Calculated properties

r2SCAN+rVV10 gives a wurtzite Al0.67Sc0.33N(0001) film sandwiched between Ti-terminated TiN(111) electrodes under short-circuit conditions (8 cation planes thick, ordered alloy with zigzag chains of the rarer cation, rock-salt TiN strained to fit the film, abrupt single-domain model, polarized from bottom to top, with one N moved from the film's outermost layer into the electrode at the bottom interface, one per 55 Å², neutral cell) (remark: not checked against measurements; the electrode is strained by up to 5.6%) an energy with that N displaced into the electrode, relative to leaving it in place of 8.64 eV, a Bader electron transfer ΔN (defect → bottom-electrode atoms) of -0.36, an electrons transferred from defect to top-electrode atoms (Bader) of -0.54, a moved-N Bader charge of -0.97 e and a penetration of the moved N beyond the electrode's first metal layer of 3.18 Å.
RPBE on r2SCAN+rVV10 geometries predicts that a wurtzite Al0.67Sc0.33N(0001) film sandwiched between Ir-terminated IrAl(001) electrodes under short-circuit conditions (8 cation planes thick, ordered alloy with zigzag chains of the rarer cation, CsCl-type IrAl strained to fit the film, abrupt single-domain model, polarized from bottom to top, with one N moved from the film's outermost layer into the electrode at the bottom interface, one per 83 Å², neutral cell) (remark: not checked against measurements; the electrode is strained by up to 5.7%) has an energy with that N displaced into the electrode, relative to leaving it in place of 3.21 eV.